Simulation summary

hydrogenated amorphous carbon (a-C:H) with 36% H (modelled as C96H54), one H2O molecule, at one cell's bottleneck, in a ring of 28 C atoms, centred 1.41 Å from the nearest atom of the undisturbed glass, closest contact H to C 1.91 Å; r2SCAN+rVV10 (remark: not checked against measurements; the glass is a bond-switching model; for the intact gas, which may also react with the glass); activation energy of permeability (peak of the lowest-barrier path across the glass, gas-phase reference) 0.95 eV; diffusion barrier (highest point on the lowest-barrier path through the glass, relative to the lowest-energy site) 1.41 eV; ΔE_ZPE for the barrier to permeation 0.09 eV
Mg substituted at the Ta position in non-crystalline Ta2N, averaged over sites; RPBE on r2SCAN geometries (remark: not checked against measurements; a learned potential made the glass); substitutional formation energy referenced to bulk Mg and bulk Ta 0.77 eV